zinc-blende ZnSe (space group F-43m), P on Se's site
functional: r²SCAN
QTAIM charge of the P atom with the defect in the -1 charge state: -0.91 e

Dy2O3 (space group Ia-3), P on Dy's site, on the 8a site with 6 O neighbours at a mean 2.28 Å
functional: r²SCAN
QTAIM charge of the P atom with the defect in the +2 charge state: 3.85 e
QTAIM charge of the P atom with the defect in the 0 charge state: 2.25 e

YAG (Y₃Al₅O₁₂), P_O center
functional: r²SCAN
QTAIM charge of the P atom with the defect in the +5 charge state: 2.30 e
QTAIM charge of the P atom with the defect in the +3 charge state: 0.68 e
QTAIM charge of the P atom with the defect in the +1 charge state: -0.76 e
QTAIM charge of the P atom with the defect in the 0 charge state: -1.46 e
QTAIM charge of the P atom with the defect in the -1 charge state: -2.00 e

alpha-As₂Te₃, P_As center, 4i Wyckoff site, 3 Te neighbours, mean distance 2.67 Å
functional: r2SCAN+rVV10
QTAIM charge of the P atom with the defect in the 0 charge state: -0.16 e

orthorhombic Si₂CN₄ (space group Aea2), P_C center
functional: r²SCAN
QTAIM charge of the P atom with the defect in the +1 charge state: 3.34 e
QTAIM charge of the P atom with the defect in the -1 charge state: 1.99 e

rhombohedral YOF (space group R-3m), P on F's site
functional: r²SCAN
QTAIM charge of the P atom with the defect in the +6 charge state: 3.86 e
QTAIM charge of the P atom with the defect in the +4 charge state: 2.30 e
QTAIM charge of the P atom with the defect in the +2 charge state: 0.84 e
QTAIM charge of the P atom with the defect in the 0 charge state: -0.50 e
QTAIM charge of the P atom with the defect in the -1 charge state: -1.17 e
QTAIM charge of the P atom with the defect in the -2 charge state: -1.64 e

monoclinic ordered Sc₀.₁₂₅Al₀.₈₇₅N (space group Cm), P_N center, atomically ordered alloy, substitution at the 2a Wyckoff site, 4 neighbouring Al atoms, average site–Al distance 1.94 Å
functional: r²SCAN
QTAIM charge of the P atom with the defect in the +6 charge state: 2.03 e
QTAIM charge of the P atom with the defect in the 0 charge state: -2.35 e

zinc-blende InSb (space group F4̄3m), P_Sb center
functional: r2SCAN+rVV10
QTAIM charge of the P atom with the defect in the 0 charge state: -0.92 e

ZnInGaO4 (space group R3m), P on Ga's site
functional: r²SCAN
QTAIM charge of the P atom with the defect in the +2 charge state: 3.77 e

α-SnO, P_Sn center
functional: r2SCAN+rVV10
QTAIM charge of the P atom with the defect in the +1 charge state: 2.30 e